DFT results

Compound	Symmetry	Method	Screening wavenumber [Å⁻¹]
M'-TaYO4	P2/c	a fit to the RPA's screening (on r²SCAN's bands)	1.46
tetragonal ordered BeTe0.25Se0.75	I-42m	a fit to the RPA's screening (on r²SCAN's bands)	1.27
monoclinic Ga4Hg3Se9	C2	a fit to the RPA's screening (on r²SCAN's bands)	1.20
triclinic Hg2LiCsBr6	P-1	a fit to the RPA's screening (on r²SCAN's bands)	1.20
tetragonal MgB2Se4	I-4	a fit to the RPA's screening (on r²SCAN's bands)	1.26
InHfSe3	P-3m1	a fit to the RPA's screening (on r²SCAN's bands)	1.22
orthorhombic Lu2BaO4	Cmcm	a fit to the RPA's screening (on r²SCAN's bands)	1.43
trigonal Sn2BiSe2I3	P3m1	a fit to the RPA's screening (on r²SCAN's bands)	1.13
tetragonal ordered K0.5Na0.5Cl	I41/amd	a fit to the RPA's screening (on r²SCAN's bands)	1.27
NaAlS2	R-3m	a fit to the RPA's screening (on r²SCAN's bands)	1.27
orthorhombic GaRbH2	Pnma	a fit to the RPA's screening (on r²SCAN's bands)	1.09
tetragonal Al2MgS4	I-4	a fit to the RPA's screening (on r²SCAN's bands)	1.22